{"formula": "Cu", "sg": "Fm-3m", "case": "Zr_Cu-N_i pair, 108-atom host supercell", "xc": "DFT (r2SCAN)", "remark": "not checked against measurements; only an order of magnitude, with no vibrational entropy", "log₁₀ K_pair at 100 °C (dilute-limit equilibrium ratio of pair concentration to the product of isolated-solute concentrations, all per host atom)": 16.2, "log₁₀ K_pair at 400 °C (dilute-limit equilibrium ratio of pair concentration to the product of isolated-solute concentrations, all per host atom)": 9.4}